Computed values

LaYO₃ (space group P3m1), neutral La interstitial (Laᵢ), vs. pure elements, 30 atoms/cell by SevenNet-0 (machine-learned potential) => defect formation enthalpy ΔH_f 4.62 eV
Zr2GeSi3N8 (space group Pm) by DFT-PBE => V/N 13.0 Å³/atom
Rb (space group Im-3m), Na substituting for Rb, 1 in 32 by DFT-PBE => cell parameter a 5.625 Å, average of the 8 shortest interatomic distances from the doping site 4.634 Å, volumetric strain based on volume per atom -2.032 %
Nb₂CP (space group P6₃/mmc), S dopant on a P site (SP), 1 of 8 replaced by DFT-PBEsol => substitution energy -0.15 eV
Ce₂PAs (space group R-3m) by MACE-MPA-0 (machine-learned potential) (remark: without LO-TO splitting) => top zone-centre optical mode 232 cm-1
RuIr₃O₈ (space group Cmmm), (100) surface, t_film = 9.5 Å by DFT-PBEsol => DOS within ~0.2 eV of E_F 0.618 states/eV per atom
W3GeSi5 (space group Fmm2), (010) surface, 6.9 Å film by DFT-PBE => average nearest-neighbour interatomic distance 2.533 Å, film thickness (nucleus to nucleus) 4.821 Å, shortest interatomic distance 2.512 Å
Y₂Sc₂InN₅ (space group C2/m), (100) surface, t_film = 4.8 Å by DFT-PBEsol => E_surf 3.02 J m⁻²
rutile WO2 (space group P42/mnm), (001) surface, 4.1 Å film by DFT-PBEsol => electron work function 3.32 eV [measured: WO2 (P21/c): work function = 4.95 eV]
SnSi₅ (space group Imm2), (010) surface, hydrogen-terminated film, 11.9 Å thick by hybrid DFT (HSE06) => calculated E_gap 1.22 eV
Pb₂AlTaO₆ (space group P4/mmm) by HSE06@PBE => calculated E_gap 2.93 eV
In₃Al₂NAs₄ (space group R3m) by PET-OMAD-S (machine-learned potential) => θ_D^el 280.2 K